## In5GaN6 (P3m1), neutral v_N center (site 6 of 6), 36-atom host supercell
PBE results
mean radial shift ⟨Δr⟩ of the defect's first neighbours (negative if inward): -0.063 Å
largest atomic shift in the host crystal: 0.093 Å

## TiNbC2 (R-3m), (11-20) surface, 4.6 Å film
PBEsol results
specific surface energy: 3.82 J m⁻²

## zircon-type BNbO4, (110)-oriented surface, 4.4 Å thick layer
PBE results
remark: doubtful: it includes the strain energy of another functional's geometry
specific surface energy: 1.12 J m⁻²

## ordered Sn0.25Si0.25Ge0.5 (I-42d)
GFN1-xTB (tight binding) results
volume: 25.2 Å^3/atom

## Ti2AgCu (P4mm)
PBEsol results
length of lattice vector a: 3.151 Å
cell length c: 6.088 Å
ρ_calc: 7.338 g/cc
mean NN distance: 2.660 Å
smallest interatomic separation: 2.609 Å

## hexagonal La2O3, neutral Cu_i center, (0001)-oriented, in-plane biaxial strain of +2%, supercell size 30 atoms
PBE results
remark: doubtful: the moment doesn't fit the electron count, so bands are partly filled on this k-mesh
calculated largest spacing between adjacent energy levels near the Fermi level: 2.012 eV
calculated E_LUMO − E_HOMO: 0.000 eV
expt.: undoped La2O3 (P-3m1): band gap 6.0 eV (indirect, approximate)

## GeSi3C3Sn (P3m1)
PBE results
density of states within about 0.4 eV of the Fermi energy: 0.126 states/eV per atom

## anhydrite II (CaSO4), (001)-oriented surface, 3.5 Å thick layer
PBEsol results
electron affinity χ: 1.93 eV